Calculated properties

crystal & symmetry & case & method & lowest Γ-point phonon frequency excluding acoustic modes (imaginary reported as negative) [cm^-1] \\
\hline
TaCuGe2 & #129 & - & PBEsol & 73.67 \\
Y2S2Te & #164 & - & r2SCAN & 84.99 \\
Sc3Pd2Ni & #123 & - & HSE06 & 75.94 \\
Cs2TiBr5I & #107 & - & PET-MAD-S 1.6 (machine-learned potential) & 25.72 \\
Zr3S2Se4 & #146 & at 1.5 GPa & SevenNet-l3i5+D3(BJ) (machine-learned potential) & 70.32 \\
In3AlNP3 & #8 & +5.4% [001]/[010] shear strain & r2SCAN & 58.94 \\
Ca2TiGeO6 & #225 & - & LDA & -215.0 \\
VMn2 & I4/mmm & - & PET-OMat-S (machine-learned potential) & 168.3 \\